Relaxed structures from a DFT study of W on Hf's site near the interface of amorphous HfO2 on monolayer WSe2

They can include metastable forms and reference structures, such as a clean host or a free molecule. Learned potentials proposed many of the starting structures, and made any amorphous part.

A periodic cell (H16Hf99O208Se64W33, net moment 2 μB), relaxed in HSE06+D3(BJ):
420
Lattice="13.1978 11.4296 0 -13.1978 11.4296 0 0 0 20.1295" pbc="T T T"
Se -4.563 6.413 1.54
Se -6.23 14.955 1.549
Se 6.965 14.954 1.545
Se -4.558 17.841 1.549
Se -2.881 3.523 1.556
Se 0.382 3.526 1.59
Se 3.644 3.505 1.616
Se -1.252 6.392 1.57
Se 2.012 6.401 1.605
Se 5.281 6.393 1.571
Se -9.567 9.282 1.618
Se -6.209 9.276 1.572
Se -2.897 9.267 1.579
Se 0.38 9.257 1.602
Se 3.637 9.293 1.618
Se 6.999 9.277 1.574
Se 10.304 9.261 1.579
Se -11.192 12.099 1.625
Se -7.894 12.13 1.602
Se -4.548 12.112 1.56
Se -1.253 12.113 1.604
Se 2.008 12.097 1.632
Se 5.306 12.126 1.613
Se 8.652 12.104 1.555
Se 11.946 12.107 1.595
Se 3.641 14.932 1.62
Se -2.887 14.952 1.569
Se 0.377 14.956 1.601
Se -1.249 17.815 1.585
Se 2.008 17.825 1.613
Se 5.273 17.817 1.574
Se 0.379 20.679 1.604
W -1.27 2.581 3.245
W -6.22 5.444 3.176
W -2.913 5.438 3.195
W 0.362 5.435 3.241
W 3.649 5.427 3.235
W -7.884 8.32 3.201
W -4.561 8.312 3.204
W -1.271 8.289 3.236
W 5.318 8.325 3.2
W 8.64 8.312 3.212
W -6.208 11.179 3.217
W -2.916 11.164 3.237
W 6.999 11.177 3.222
W 10.286 11.162 3.235
W -7.87 14.032 3.244
W -4.562 14.02 3.204
W 5.329 14.035 3.245
W 8.643 14.018 3.19
W -6.22 16.872 3.179
W -2.913 16.866 3.207
W 3.649 16.854 3.242
W -1.27 19.717 3.243
W 2.008 2.571 3.273
W 2.021 8.304 3.263
W -12.828 11.146 3.275
W 0.369 11.147 3.281
W -9.53 11.163 3.271
W 3.668 11.165 3.283
W -1.274 14.011 3.256
W 2.005 13.998 3.278
W 0.362 16.862 3.255
W 2.019 19.731 3.268
Se -4.574 6.391 4.828
Se 5.329 6.405 4.811
Se -6.193 14.992 4.85
Se 7.021 14.991 4.836
Se -4.577 17.818 4.835
Se 5.333 17.832 4.817
Se 0.356 3.545 4.909
Se 3.666 3.534 4.903
Se -2.935 3.55 4.865
Se -1.294 6.383 4.887
Se 2.003 6.384 4.888
Se -9.505 9.245 4.907
Se -2.927 9.249 4.883
Se 0.363 9.231 4.918
Se 3.692 9.242 4.909
Se -6.219 9.26 4.853
Se 6.982 9.259 4.858
Se 10.275 9.252 4.888
Se -11.178 12.098 4.933
Se -7.844 12.129 4.897
Se -4.568 12.129 4.878
Se -1.288 12.11 4.917
Se 2.016 12.098 4.941
Se 5.367 12.137 4.905
Se 8.64 12.134 4.873
Se 11.915 12.113 4.911
Se -2.94 14.979 4.877
Se 0.355 14.971 4.92
Se 3.662 14.961 4.903
Se -1.294 17.814 4.9
Se 2.006 17.814 4.897
Se 0.364 20.665 4.92
H 5.829 6.64 7.027
H -7.363 6.67 7.051
H 2.859 17.167 7.134
H 2.829 5.721 7.167
H -4.692 7.039 7.325
O 5.457 14.859 7.26
H -4.695 18.473 7.304
O -7.706 14.715 7.357
H 0.388 0.351 7.54
H 0.389 11.779 7.539
O 3.545 6.102 7.686
O 0.157 10.852 7.699
O 3.552 17.529 7.695
O 0.157 22.282 7.697
O 0.966 2.088 7.767
O -2.198 2.502 7.825
O 0.958 13.505 7.768
O -2.229 13.961 7.805
O -7.048 6.317 7.892
O 6.152 6.291 7.867
O -4.778 7.72 8.002
O 8.415 7.725 7.978
Hf 5.967 13.157 8.094
O -10.362 9.375 8.195
O 2.825 9.386 8.2
W -7.234 13.11 8.239
O 4.033 12.39 8.285
O -9.12 12.396 8.354
O -0.088 5.053 8.475
O 1.052 7.675 8.546
O -5.277 12.804 8.469
O 7.972 12.784 8.451
O -0.102 16.457 8.494
O 1.058 19.094 8.546
Hf -0.487 3.18 8.604
Hf -0.503 14.577 8.604
Hf 5.008 4.723 8.741
Hf 5.008 16.139 8.717
O -7.13 11.092 8.794
O -1.25 8.634 8.922
O 6.038 11.138 8.932
O -1.247 20.056 8.898
O -2.503 6.385 9.04
O -2.507 17.815 9.022
O 3.177 3.8 9.122
Hf 2.997 7.519 9.115
Hf 0.668 9.649 9.105
Hf -10.793 13.328 9.094
Hf 2.407 13.323 9.087
O 3.186 15.227 9.129
Hf 3.001 18.941 9.12
Hf 0.661 21.072 9.1
Hf -3.176 8.244 9.324
O -8.177 8.518 9.344
O 5.006 8.51 9.32
Hf -9.101 10.46 9.271
Hf 4.082 10.481 9.286
Hf -3.267 13.469 9.337
Hf 9.939 13.452 9.346
Hf -3.175 19.678 9.301
Hf -6.35 7.48 9.487
Hf 6.84 7.495 9.46
Hf -0.443 6.691 9.568
O -4.42 15.178 9.608
O 8.788 15.171 9.615
Hf -0.451 18.112 9.552
O -3.351 11.244 9.68
O 9.874 11.226 9.716
O 5.833 14.344 9.695
O -7.362 14.46 9.721
O 8.131 9.2 9.838
O -11.079 11.395 9.8
O 2.116 11.402 9.824
O -5.071 9.198 9.859
Hf -5.399 11.227 9.872
Hf 7.818 11.227 9.871
O 0.851 2.914 10.22
O 4.064 6.01 10.212
O -1.408 12.766 10.181
O 0.857 14.359 10.22
O 6.498 16.921 10.183
O -6.715 16.982 10.18
O 4.087 17.46 10.212
O -1.451 1.337 10.288
O -1.877 3.645 10.313
O -1.905 15.055 10.323
Hf -3.256 5.179 10.604
O 1.638 6.235 10.602
O 2.261 9.033 10.623
Hf -3.27 16.616 10.59
O 1.657 17.669 10.605
O 2.263 20.468 10.62
O -4.379 7.037 10.735
O -4.383 18.465 10.71
O -0.151 10.575 10.918
O -0.147 22.002 10.906
Hf 2.384 4.355 10.999
Hf -5.865 14.72 11.042
Hf 7.312 14.751 11.026
Hf 2.385 15.782 11.001
O -4.805 12.871 11.089
O 8.377 12.877 11.086
O -10.006 13.572 11.118
O 3.198 13.571 11.116
O -0.062 8.018 11.203
O -2.699 9.002 11.228
O -0.065 19.442 11.187
O -2.696 20.413 11.207
O -8.859 10.768 11.321
O 4.319 10.761 11.342
Hf -2.036 11.14 11.281
Hf 11.158 11.105 11.344
O -1.616 6.073 11.402
O -1.618 17.495 11.381
O -6.797 7.845 11.585
O 6.408 7.86 11.564
O -6.118 10.499 11.684
O 7.089 10.498 11.684
Hf -0.557 2.627 11.801
Hf -11.52 10.981 11.82
Hf 1.674 10.964 11.848
Hf -0.543 14.078 11.781
Hf 5.246 6.074 11.889
Hf 5.237 17.497 11.898
O -4.344 4.351 12.117
Hf 1.739 7.722 12.134
Hf 8.47 8.745 12.059
Hf -4.732 8.765 12.082
O -4.335 15.777 12.114
Hf 1.726 19.16 12.124
O -6.903 13.313 12.291
O 6.284 13.332 12.29
O 0.884 4.204 12.373
O 3.776 4.691 12.388
O 3.849 7.8 12.445
Hf -8.809 12.707 12.406
Hf 4.382 12.708 12.415
O 0.894 15.645 12.381
O 3.773 16.117 12.393
O -6.851 15.864 12.515
O 6.346 15.875 12.52
O 3.827 19.236 12.46
O 0.758 1.224 12.643
Hf -7.911 9.37 12.602
Hf 5.306 9.367 12.595
O -1.968 12.709 12.626
Hf -1.478 7.651 12.669
O 0.74 12.655 12.658
Hf -1.485 19.07 12.653
O 11.27 12.653 12.753
O -3.829 10.65 12.901
O 9.384 10.661 12.879
Hf -5.55 11.94 13.144
Hf 7.639 11.953 13.118
O 1.387 9.456 13.175
O 1.361 20.913 13.163
O -1.443 3.698 13.308
O -10.253 11.592 13.318
O 2.937 11.597 13.334
O -1.396 15.122 13.328
O -3.443 8.079 13.546
O -3.437 19.469 13.494
O 0.453 7.018 13.56
O -7.603 11.285 13.614
O 5.604 11.291 13.613
O 0.453 18.479 13.572
O -6.048 8.946 13.709
O 7.182 8.93 13.691
O -1.221 9.459 13.749
O -1.272 20.93 13.679
O -4.619 13.674 13.784
O 8.564 13.685 13.78
Hf -5.339 15.653 13.933
Hf 7.856 15.659 13.932
O -9.5 13.895 13.977
O 3.685 13.895 13.982
Hf -0.004 5.014 14.095
O -5.215 6.226 14.132
O 5.274 6.308 14.055
Hf 0.039 16.455 14.13
O -5.192 17.646 14.105
O -1.746 17.609 14.142
O 5.237 17.735 14.066
O -1.775 6.195 14.154
Hf -2.643 13.813 14.216
Hf -2.667 2.389 14.256
Hf 4.306 4.352 14.415
Hf -11.319 12.964 14.446
Hf 4.285 15.775 14.427
Hf 1.865 12.953 14.46
O 2.746 5.599 14.609
O -8.392 9 14.629
O 4.857 8.989 14.617
O 2.7 17.015 14.605
O 0.653 3.087 14.812
Hf -2.901 9.964 14.79
Hf 10.252 10.024 14.774
O 0.679 14.54 14.848
O -3.587 4.257 15.147
Hf -6.576 7.549 15.085
Hf 6.669 7.54 15.081
Hf 0.391 9.342 15.134
O -5.542 11.441 15.138
O 7.689 11.368 15.105
O -2.729 12.005 15.134
O -6.941 15.297 15.084
O 6.242 15.289 15.067
O -3.593 15.67 15.139
Hf 0.347 20.844 15.062
Hf -3.451 6.485 15.19
Hf -3.427 17.916 15.156
Hf 3.557 7.292 15.262
O 10.216 12.072 15.296
Hf 3.497 18.715 15.256
O -11.965 11.245 15.435
O 1.217 11.243 15.447
Hf 5.639 10.736 15.557
Hf -7.592 10.763 15.568
O 2.213 8.669 15.779
O 2.051 20.009 15.773
O -3.019 19.776 15.933
O -2.978 8.301 16.01
O -1.261 21.748 16.022
O -1.713 2.585 16.112
O -0.062 5.142 16.104
O -1.715 14.031 16.094
O -1.236 10.184 16.161
O -0.051 16.604 16.154
O -8.016 7.11 16.413
O 5.242 7.103 16.417
O -5.219 18.286 16.441
O 2.27 2.087 16.465
O 4.231 3.968 16.522
O -5.261 6.926 16.457
O 2.288 13.499 16.474
O 4.231 15.402 16.531
O -6.576 9.393 16.631
O 6.691 9.367 16.6
O 6.08 12.568 16.646
O -0.036 7.865 16.659
O -7.154 12.572 16.697
O -9.202 11.099 16.817
O 4.033 11.08 16.812
O -0.31 19.443 16.832
Hf 0.225 3.214 16.882
Hf 8.308 12.203 16.934
O -5.091 14.291 16.909
O 8.131 14.281 16.87
Hf 0.227 14.64 16.907
O -3.642 10.636 16.994
Hf -4.966 12.208 17.011
O -3.081 5.827 17.137
O 3.008 6.587 17.084
Hf -1.792 11.996 17.056
Hf 11.387 12.001 17.141
Hf -7.017 14.837 17.087
Hf 6.195 14.798 17.057
O -2.984 17.246 17.08
O 2.941 18.018 17.078
O 9.62 10.601 17.159
Hf -3.103 3.726 17.291
Hf -3.117 15.139 17.251
Hf -11.272 11.594 17.405
Hf 1.943 11.57 17.402
O 0.072 1.187 17.596
O 0.07 12.606 17.577
Hf -0.759 6.184 17.82
Hf 1.75 8.006 17.824
Hf 1.663 19.431 17.832
Hf -2.392 20.334 17.794
Hf -2.6 8.986 17.881
O -3.251 13.073 17.929
Hf -0.833 17.54 17.9
O 9.961 13.11 18.002
O 6.448 16.566 18.01
Hf 3.195 3.137 18.074
O -1.291 4.147 18.131
Hf 3.207 14.529 18.079
O -6.732 16.573 18.052
Hf 4.768 6.481 18.24
O -1.308 15.515 18.162
Hf 4.703 17.885 18.222
O 1.407 3.786 18.343
Hf -5.075 6.404 18.314
O 1.388 9.94 18.283
Hf -5.011 17.871 18.323
O 1.384 21.382 18.292
Hf 5.087 11.926 18.422
Hf -8.159 11.953 18.449
O 1.415 15.176 18.37
O 7.318 11.483 18.538
O 8.879 8.38 18.606
Hf -6.244 9.407 18.601
Hf 7.094 9.434 18.554
O -5.917 11.455 18.601
O -4.409 8.4 18.675
O 11.744 10.539 18.704
O -7.995 14.021 18.672
O 5.224 14.001 18.651
O -1.84 7.503 18.827
O -1.645 10.633 18.755
O 3.118 12.549 18.784
O -10.112 12.583 18.786
O 0.819 6.629 18.863
O -6.787 7.462 18.93
O 6.49 7.495 18.919
O -4.182 16.013 18.931
O 0.787 18.04 18.878
O -1.938 18.825 18.922
O 3.574 19.482 18.948
H -0.511 21.846 18.903
O -4.232 4.56 18.951
O 3.657 8.082 18.956
H -0.73 10.494 19.036
O 3.631 4.976 19.142
O 3.611 16.38 19.146
H 2.719 5.305 19.234
H -9.149 8.886 19.184
H 4.162 8.911 19.169
O -8.021 10.103 19.193
O 5.279 10.093 19.174
H 2.693 16.687 19.249
H -4.709 15.443 19.499
H 8.45 15.406 19.516

A periodic cell (H16Hf99O208Se64W33, charge -1, net moment 1 μB), relaxed in HSE06+D3(BJ):
420
Lattice="13.1978 11.4296 0 -13.1978 11.4296 0 0 0 20.1295" pbc="T T T"
Se -2.85 3.515 1.561
Se 0.416 3.516 1.589
Se 3.678 3.499 1.617
Se -4.535 6.4 1.556
Se -1.223 6.382 1.577
Se 2.048 6.391 1.611
Se 5.315 6.384 1.578
Se 0.414 9.246 1.61
Se 10.336 9.247 1.582
Se -9.53 9.259 1.627
Se -6.182 9.257 1.585
Se -2.866 9.252 1.589
Se 3.672 9.283 1.628
Se 7.03 9.265 1.582
Se -11.159 12.087 1.622
Se -7.862 12.115 1.599
Se -4.515 12.096 1.564
Se -1.218 12.101 1.613
Se 2.043 12.088 1.643
Se 5.338 12.116 1.626
Se 8.682 12.091 1.559
Se 11.977 12.094 1.593
Se -6.194 14.942 1.552
Se -2.85 14.94 1.573
Se 0.414 14.943 1.609
Se 3.677 14.926 1.638
Se 6.997 14.946 1.561
Se -4.523 17.831 1.554
Se -1.214 17.802 1.591
Se 2.048 17.81 1.627
Se 5.308 17.8 1.595
Se 0.414 20.664 1.607
W -1.237 2.569 3.244
W -6.186 5.432 3.199
W -2.882 5.427 3.206
W 0.394 5.423 3.242
W 3.686 5.416 3.243
W -7.852 8.3 3.221
W -4.529 8.299 3.218
W -1.237 8.278 3.245
W 5.353 8.313 3.211
W 8.673 8.3 3.218
W 10.319 11.149 3.237
W -6.178 11.167 3.221
W -2.885 11.151 3.245
W 7.033 11.164 3.23
W -7.838 14.016 3.241
W -4.525 14.004 3.207
W 8.679 14.003 3.196
W -6.185 16.861 3.181
W -2.879 16.854 3.212
W -1.237 19.706 3.247
W 2.041 2.559 3.273
W 2.055 8.293 3.271
W -12.796 11.134 3.274
W -9.498 11.149 3.268
W 0.402 11.136 3.291
W 3.7 11.153 3.296
W -1.239 14 3.264
W 2.04 13.987 3.292
W 5.363 14.023 3.26
W 0.395 16.849 3.263
W 3.686 16.843 3.266
W 2.051 19.719 3.278
Se -4.538 6.381 4.849
Se 5.37 6.391 4.823
Se -6.157 14.977 4.844
Se 7.063 14.971 4.848
Se -4.542 17.806 4.84
Se -2.898 3.535 4.87
Se 0.389 3.531 4.908
Se 3.7 3.518 4.904
Se -1.258 6.371 4.894
Se 2.034 6.37 4.891
Se -9.475 9.238 4.917
Se -2.892 9.239 4.893
Se 0.397 9.22 4.928
Se 3.726 9.228 4.92
Se 7.017 9.248 4.867
Se 10.308 9.241 4.893
Se -6.187 9.253 4.863
Se -11.145 12.085 4.931
Se -7.82 12.113 4.892
Se -4.538 12.116 4.884
Se -1.258 12.099 4.925
Se 5.401 12.122 4.915
Se 8.678 12.119 4.88
Se 11.948 12.103 4.91
Se 3.697 14.945 4.923
Se -2.906 14.966 4.883
Se 0.388 14.961 4.93
Se -1.262 17.803 4.906
Se 2.031 17.805 4.907
Se 5.372 17.816 4.852
Se 0.394 20.658 4.926
Se 2.047 12.086 4.955
H 6.078 6.522 6.993
H 2.929 17.067 7.084
H 2.856 5.783 7.153
H -7.413 6.764 7.193
O 5.558 14.984 7.272
H -4.819 18.558 7.289
H -4.823 7.294 7.379
O -7.655 14.823 7.378
H 0.351 0.362 7.574
H 0.323 11.769 7.57
O 3.57 6.169 7.67
O 0.063 10.851 7.737
O 3.552 17.528 7.654
O 1.052 2.129 7.765
O -2.181 2.501 7.827
O 0.906 13.511 7.755
O -2.322 13.936 7.843
O 0.007 22.337 7.755
O 6.278 6.247 7.898
O 8.294 7.846 7.924
O -4.82 8.003 8.03
O -7.084 6.571 8.081
Hf 5.982 13.213 8.052
O -10.628 9.41 8.183
O 2.736 9.498 8.179
O 3.988 12.471 8.193
O -9.008 12.377 8.43
O 7.992 12.815 8.414
W -7.309 13.405 8.427
O -0.063 5.027 8.49
O 1.045 7.674 8.545
O -5.479 12.809 8.505
O -0.245 16.418 8.505
O 0.868 19.053 8.493
Hf -0.47 3.153 8.606
Hf -0.58 14.516 8.62
Hf 4.975 4.831 8.768
Hf 5.045 16.195 8.764
O -1.284 8.601 8.919
O -7.063 10.268 8.937
O 6.004 11.272 8.947
O -1.385 20.038 8.872
O -2.555 6.35 9.009
Hf 3.019 7.654 9.048
O -2.661 17.79 8.985
O 5.046 8.792 9.055
Hf 0.628 9.643 9.123
Hf -10.723 13.38 9.106
Hf 2.378 13.389 9.059
O 3.195 15.257 9.089
Hf 2.796 18.843 9.059
Hf 0.513 21.037 9.085
O 3.183 3.931 9.176
Hf 4.038 10.63 9.238
Hf -6.626 8.29 9.281
O -8.64 8.429 9.349
Hf -9.268 10.391 9.272
Hf 9.903 13.476 9.335
Hf -3.305 19.663 9.275
Hf 6.649 7.67 9.406
Hf -3.201 8.211 9.408
Hf -3.302 13.511 9.445
Hf -0.487 6.686 9.515
Hf -0.616 18.073 9.535
O -4.551 15.141 9.592
O 8.779 15.188 9.641
O 9.831 11.219 9.699
O 5.791 14.235 9.697
O 8.031 9.238 9.811
O -3.423 11.383 9.764
O -11.069 11.498 9.828
O 2.105 11.485 9.837
Hf 7.786 11.285 9.871
O 4.533 6.551 10.001
O -4.925 9.307 10.031
Hf -5.528 11.327 9.985
O -1.334 12.82 10.146
O 0.845 2.835 10.224
O 0.85 14.428 10.202
O 3.993 17.43 10.214
O -1.523 1.332 10.31
O -1.864 3.652 10.307
O -6.872 16.493 10.29
O 6.391 16.639 10.29
O -7.263 12.784 10.358
O -2.031 15.053 10.371
Hf -3.252 5.188 10.631
O 1.943 6.253 10.565
O 2.29 9.075 10.602
Hf -3.453 16.594 10.569
O 1.598 17.686 10.554
O 2.122 20.518 10.591
O -4.52 18.451 10.676
O -0.148 10.579 10.924
O -0.217 22.002 10.892
O -4.146 7.078 10.953
Hf -6.107 14.611 10.986
Hf 7.231 14.821 11.035
Hf 2.423 15.815 10.984
Hf 2.287 4.288 11.062
O 0.012 7.98 11.134
O 8.367 12.88 11.089
O 3.199 13.647 11.104
O -9.932 13.714 11.119
O -4.787 12.919 11.203
O -0.151 19.409 11.161
O -2.784 20.4 11.181
O -1.531 6.068 11.343
O -6.883 7.944 11.344
O -2.586 9.079 11.268
O -8.886 10.656 11.304
O 4.326 10.809 11.312
Hf 11.086 11.084 11.341
Hf -2.035 11.189 11.269
O -1.784 17.504 11.353
O 6.377 7.908 11.499
O 7.078 10.517 11.694
Hf -0.626 2.589 11.793
O -6.112 10.535 11.793
Hf -11.567 10.991 11.794
Hf 1.677 10.967 11.849
Hf -0.509 14.111 11.776
Hf 5.256 17.505 11.821
Hf 5.267 6.11 11.9
Hf 8.432 8.746 12.039
O -4.378 4.354 12.123
Hf 1.803 7.711 12.102
Hf -4.663 8.811 12.124
O -4.533 15.684 12.052
Hf 1.686 19.176 12.084
Hf -8.653 12.654 12.233
O 0.786 4.202 12.346
O 3.727 4.871 12.271
O 6.282 13.364 12.312
Hf 4.382 12.737 12.379
O 0.923 15.682 12.383
O 3.799 16.147 12.382
O 3.869 7.857 12.464
O 3.768 19.255 12.464
O 0.746 1.238 12.622
Hf -1.438 7.663 12.625
Hf -7.936 9.352 12.626
Hf 5.295 9.411 12.617
O -1.93 12.741 12.596
Hf -1.536 19.042 12.644
O 0.761 12.684 12.654
O -6.814 13.476 12.718
O -7.023 15.873 12.679
O 6.301 15.88 12.652
O 11.26 12.619 12.782
O 9.375 10.657 12.886
O -3.776 10.656 12.96
Hf 7.636 11.974 13.112
O 1.336 20.93 13.143
O 1.421 9.443 13.164
O -10.218 11.663 13.17
Hf -5.502 11.972 13.219
O -1.5 3.684 13.291
O 2.95 11.62 13.314
O -1.369 15.151 13.323
O 0.495 6.95 13.483
O 0.458 18.467 13.542
O -3.479 19.439 13.48
O -3.387 8.129 13.603
O -6.08 8.84 13.647
O -7.624 11.262 13.623
O 5.604 11.319 13.62
O 7.166 8.909 13.667
O -1.296 20.904 13.656
O -1.132 9.396 13.803
O 8.573 13.684 13.81
O -9.451 13.931 13.849
O -4.479 13.615 13.936
Hf -5.332 15.541 13.907
O 5.315 6.393 14.034
O 3.717 13.916 13.972
Hf 7.897 15.668 13.952
O 5.27 17.798 14.008
Hf -0.061 5.009 14.069
O -1.783 6.204 14.1
Hf 0.062 16.461 14.14
O -5.18 17.563 14.116
O -1.732 17.604 14.149
O -5.162 6.234 14.152
Hf -2.669 2.366 14.283
Hf 4.457 4.316 14.318
Hf -2.532 13.794 14.252
Hf -11.245 13.01 14.359
Hf 4.397 15.784 14.376
Hf 1.899 12.977 14.46
O 2.883 5.541 14.603
O 4.873 9.018 14.637
O 2.776 16.972 14.617
O -8.395 8.998 14.663
O 0.664 3.091 14.76
Hf -2.812 9.928 14.816
Hf 10.252 10.012 14.776
O 0.678 14.534 14.856
Hf 0.367 20.882 15.007
Hf -6.559 7.526 15.097
Hf 6.713 7.522 15.078
O 7.701 11.354 15.099
O -2.489 11.951 15.097
O 6.313 15.336 15.134
O -3.547 4.255 15.178
Hf -3.417 6.488 15.217
Hf 0.46 9.337 15.165
O -5.531 11.411 15.181
O -6.863 15.328 15.167
O -3.562 15.654 15.159
Hf -3.428 17.867 15.159
Hf 3.505 18.697 15.232
Hf 3.616 7.251 15.254
O 10.19 12.061 15.336
O -11.899 11.257 15.357
O 1.259 11.253 15.445
Hf 5.662 10.735 15.561
Hf -7.58 10.758 15.573
O 2.007 19.961 15.739
O 2.275 8.645 15.771
O -3.002 19.761 15.919
O -1.231 21.773 15.973
O -1.69 2.562 16.114
O -0.092 5.127 16.072
O -2.929 8.275 16.061
O -1.676 14.031 16.139
O -0.024 16.608 16.174
O -1.163 10.117 16.251
O 2.297 2.09 16.402
O -8.007 7.033 16.391
O 5.296 7.085 16.422
O 4.29 3.926 16.486
O -5.239 6.91 16.478
O 2.316 13.505 16.474
O 4.284 15.381 16.535
O -5.186 18.273 16.451
O 0.052 7.801 16.639
O -6.573 9.361 16.635
O 6.729 9.365 16.6
O -7.13 12.559 16.73
O 6.117 12.57 16.663
Hf 0.256 3.198 16.828
O -9.184 11.092 16.809
O 4.067 11.085 16.823
O -3.593 10.641 16.946
Hf 8.346 12.19 16.928
O 8.173 14.262 16.895
Hf 0.259 14.646 16.926
O -0.356 19.44 16.894
O -5.062 14.27 16.98
O 3.06 6.562 17.087
Hf -1.733 11.976 17.062
Hf -4.944 12.192 17.054
Hf -6.983 14.837 17.132
Hf 6.235 14.79 17.092
O -2.965 17.233 17.098
O 2.944 18.025 17.074
O -3.06 5.82 17.17
O 9.66 10.574 17.182
Hf 11.413 11.983 17.152
Hf -3.065 3.717 17.312
Hf -11.247 11.599 17.34
Hf -3.099 15.126 17.265
Hf 1.981 11.568 17.403
O 0.108 1.181 17.563
O 0.116 12.601 17.6
Hf -0.71 6.175 17.817
Hf 1.804 7.981 17.818
Hf 1.656 19.424 17.815
Hf -2.342 20.299 17.783
Hf -2.591 8.992 17.919
O -3.21 13.042 17.927
Hf -0.825 17.526 17.937
Hf 3.224 3.144 18.018
O 10.002 13.095 18.024
O -1.25 4.134 18.127
Hf 3.248 14.524 18.07
O -6.696 16.567 18.099
O 6.474 16.556 18.055
Hf 4.813 6.474 18.246
O -1.282 15.504 18.19
Hf 4.705 17.874 18.216
O 1.402 21.388 18.238
O 1.439 3.808 18.27
Hf -5.058 6.386 18.33
O 1.432 9.92 18.254
Hf -4.965 17.868 18.333
Hf 5.124 11.92 18.43
O 1.454 15.173 18.384
Hf 7.136 9.429 18.545
O 7.358 11.475 18.544
Hf -8.159 11.953 18.454
O 8.911 8.371 18.613
Hf -6.25 9.383 18.603
O -5.879 11.422 18.629
O -4.4 8.397 18.699
O 11.816 10.502 18.679
O -10.11 12.589 18.741
O -7.991 14.013 18.7
O 5.251 13.992 18.683
O -1.774 7.518 18.821
O -1.653 10.646 18.802
O 3.15 12.544 18.787
H -0.427 21.804 18.827
O 0.866 6.612 18.871
O -6.788 7.448 18.939
O 6.528 7.495 18.929
O 0.807 18.041 18.895
O 3.577 19.479 18.938
O -4.204 4.546 18.974
O 3.702 8.071 18.967
O -4.143 16.009 18.959
O -1.946 18.795 18.957
O 3.664 4.96 19.133
H -0.744 10.499 19.09
H 2.753 5.295 19.207
H -9.15 8.881 19.18
H 4.209 8.902 19.171
O -8.016 10.103 19.2
O 5.319 10.088 19.184
O 3.631 16.375 19.155
H 2.706 16.668 19.249
H -4.69 15.442 19.51
H 8.47 15.388 19.526
